Task: estimate the r2SCAN result for BaSrIn₄ (P6̄m2).
Answer: quadrupole coupling size (Sr) 4.38 MHz and highest NQR line (Sr) 0.729 MHz

Task: estimate the HSE06 result for Rb₂GaAlS₄ (Fddd).
Answer: calculated least direct gap 4.14 eV and calculated band gap with spin-orbit coupling 4.14 eV